Simulation summary

## CsTi18B18O6N6 (space group P-62m)
r²SCAN+rVV10 results
K0: 146 GPa